First-principles data

PbSrTiSnO$_6$ (P4/mmm, No. 123), at the lattice parameters of PbSrHfSnO$_6$ / optB88-vdW / calculated smallest direct gap 2.088 eV
Ge2SiN4 (P21/m), +3% uniaxial strain along [001], other dimensions held / PBE0@PBE / calculated smallest direct gap 4.485 eV
GeBiSb$_3$Te$_7$ (P3m1, No. 156) / PBE0@PBE (remark: doubtful: the step to a band edge, which was taken from another method's bands, may not hold here) / calculated smallest direct gap 1.155 eV
Bi3SbTe6, sheet, +2.4% uniaxial strain along a shortest lattice vector / HSE06@PBE / calculated smallest direct gap 1.506 eV
Na$_2$H$_2$SbCl (Pm, No. 6), pressurized to 1 GPa / HSE06@PBE / calculated smallest direct gap 1.587 eV
Ga$_2$B$_2$N$_3$As (Pmm2, No. 25) / HSE06@PBE / calculated smallest direct gap 1.918 eV
HfGeSi$_2$O$_8$ (Cmm2, No. 35) / GW (G₀W₀@PBEsol) / calculated smallest direct gap 4.932 eV
Ga2ScInO6 (R3) / r²SCAN / calculated smallest direct gap 3.634 eV